| Compound | Case | Method | Remark | Fermi level, counted upwards from the conduction band minimum, at which the ion takes two electrons and parts into a neutral O vacancy and a distant ion (charge +1) [eV] |
|---|---|---|---|---|
| F on O's site in amorphous Ga-Zn oxide (Ga:Zn = 1:1) | mean over 3 sites with 1 Ga + 3 Zn around the replaced O | HSE06 | a learned potential made the glass; not checked against measurements | 0.21 |